{"formula": "LiCoGeO4", "sg": "Imma", "case": "no spin", "xc": "r2SCAN+U", "formation energy from the elements [eV per atom]": -1.84}
{"formula": "K2ReOF4", "sg": "P4/mmm", "xc": "DFT (r2SCAN)", "crystal density [g/cm³]": 4.32, "decomposition energy ΔEd (compound minus competing phases) [meV/atom]": 45, "crystal binding energy relative to isolated atoms [eV per atom]": 4.51}
{"formula": "orthorhombic V2IrB2", "sg": "Cmmm, No. 65", "xc": "DFT (r2SCAN)", "rigidity modulus [GPa]": 174, "Young modulus [GPa]": 437}
{"formula": "orthorhombic CoMn2Cr2O8", "sg": "Imm2, No. 44", "xc": "DFT (r2SCAN)", "maximum local magnetic moment [μ_B]": 2.58, "magnetization [T]": 0.76, "energy of the lowest non-ferromagnetic order relative to the ferromagnetic state [meV per magnetic atom]": -49}
{"formula": "Tl2BaCl4", "sg": "I-42d", "xc": "r2SCAN+rVV10", "formation energy from the elements [eV per atom]": -1.97}
{"formula": "monoclinic Rb2CoCrS4", "sg": "C2/m, No. 12", "xc": "r2SCAN+rVV10", "maximum local magnetic moment [μ_B]": 1.85, "magnetization [T]": 0.00, "energy of the lowest non-ferromagnetic order relative to the ferromagnetic state [meV per magnetic atom]": -148}
{"formula": "FeO", "sg": "I-4m2", "lab value": "FeO (Fm-3m): formation enthalpy = -272 kJ/mol", "xc": "r2SCAN+U", "formation energy from the elements [eV per atom]": -1.37}
{"formula": "Mg(OH)2·H2O", "sg": "P21", "xc": "r2SCAN+D3", "calculated energy band gap [eV]": 4.65}
{"formula": "tetragonal Cu2PO4", "sg": "I-42m, No. 121", "xc": "DFT (r2SCAN)", "cell volume per atom [Å³ per atom]": 11.7}
{"formula": "AgBi2O2I3", "sg": "I4/mmm", "xc": "r2SCAN+rVV10", "crystal density [g/cm³]": 7.61, "decomposition energy ΔEd (compound minus competing phases) [meV/atom]": 31, "crystal binding energy relative to isolated atoms [eV per atom]": 3.15, "total DOS at the Fermi energy [per eV per atom]": 0.07}
{"formula": "tetragonal Cu2VO4", "sg": "I4_1/amd, No. 141", "xc": "DFT (r2SCAN)", "crystal density [g/cm³]": 5.13, "decomposition energy ΔEd (compound minus competing phases) [meV/atom]": -1, "crystal binding energy relative to isolated atoms [eV per atom]": 5.00}
{"formula": "tetragonal cesium hexabromotungstate(IV)", "sg": "I4/mmm, No. 139", "xc": "hybrid DFT (HSE06)", "calculated direct band gap [eV]": 1.16}
{"formula": "trigonal Bi2Se2S", "sg": "P3m1, No. 156", "xc": "hybrid DFT (HSE06)", "calculated energy band gap [eV]": 1.25}
{"formula": "rhombohedral NaMnFeH7", "sg": "R3m, No. 160", "xc": "DFT-PBE", "cell volume per atom [Å³ per atom]": 9.9}
{"formula": "hexagonal KLiOs2O6", "sg": "P6_3/mmc, No. 194", "xc": "DFT (r2SCAN)", "cell volume per atom [Å³ per atom]": 13.1}
{"formula": "monoclinic Cs2SnS2", "sg": "C2/m, No. 12", "xc": "hybrid DFT (HSE06)", "calculated direct band gap [eV]": 2.52}